- Au5 Sr1 [F-43m]: PET-MAD-S 1.6 (machine-learned potential) Voigt–Reuss–Hill shear modulus 24.62 GPa, Young's modulus (Voigt–Reuss–Hill average) 68.27 GPa, elastic stiffness constant C11 125.7 GPa, elastic stiffness constant C12 87.74 GPa, elastic stiffness constant C44 29.28 GPa, Poisson's ratio (Voigt–Reuss–Hill average) 0.387
- zinc-blende BeSe [F-43m]: PBEsol Voigt–Reuss–Hill shear modulus 53.81 GPa, Young's modulus (Voigt–Reuss–Hill average) 131.9 GPa, elastic stiffness constant C11 131.7 GPa, elastic stiffness constant C12 54.27 GPa, elastic stiffness constant C44 67.09 GPa, highest zone-center phonon frequency of the computed cell 611.9 cm-1
- Cu3 O2 Tl1 [P2]: PBEsol Voigt–Reuss–Hill shear modulus 3.45 GPa, Young's modulus (Voigt–Reuss–Hill average) 10.15 GPa, Poisson's ratio (Voigt–Reuss–Hill average) 0.472, polycrystalline longitudinal sound velocity 2.963 km/s, polycrystalline transverse sound velocity 0.676 km/s, θ_D^el 91.91 K
- Ag1 Sr4 [Pm-3m]: PBEsol Voigt–Reuss–Hill shear modulus 10.54 GPa, Young's modulus (Voigt–Reuss–Hill average) 26.35 GPa, elastic stiffness constant C11 37.72 GPa, elastic stiffness constant C12 7.55 GPa, elastic stiffness constant C44 8.26 GPa, unscreened plasma energy averaged over polarisation directions 2.809 eV
- Al2 As2 In1 P1 [P3m1]: PET-OMAD-S (machine-learned potential) Voigt–Reuss–Hill shear modulus 31.55 GPa, Young's modulus (Voigt–Reuss–Hill average) 81.68 GPa, elastic stiffness constant C11 114.0 GPa, elastic stiffness constant C12 45.81 GPa, elastic stiffness constant C13 37.11 GPa, elastic stiffness constant C33 128.6 GPa
- Co4 Ir1 [R-3m]: PET-OMat-S (machine-learned potential) Voigt–Reuss–Hill shear modulus 112.6 GPa, Young's modulus (Voigt–Reuss–Hill average) 285.8 GPa, elastic stiffness constant C11 407.7 GPa, elastic stiffness constant C12 134.8 GPa, elastic stiffness constant C13 100.0 GPa, elastic stiffness constant C33 377.8 GPa
- ScAuAg2 [I4/mmm]: PET-OMat-S (machine-learned potential) Voigt–Reuss–Hill shear modulus 32.68 GPa, Young's modulus (Voigt–Reuss–Hill average) 87.74 GPa, elastic stiffness constant C11 122.1 GPa, elastic stiffness constant C12 92.89 GPa, elastic stiffness constant C13 71.93 GPa, elastic stiffness constant C33 119.7 GPa
- ordered Cd0.5Hg0.25Zn0.25S0.25Te0.75 [Amm2]: PBEsol Voigt–Reuss–Hill shear modulus 15.39 GPa, Young's modulus (Voigt–Reuss–Hill average) 41.43 GPa, highest zone-center phonon frequency of the computed cell 240.3 cm-1, alloy formation enthalpy from the Amm2 parent compounds Cd3ZnSTe3 and Hg3ZnSTe3 -6.120 meV per atom, Poisson's ratio (Voigt–Reuss–Hill average) 0.346, polycrystalline longitudinal sound velocity 3.240 km/s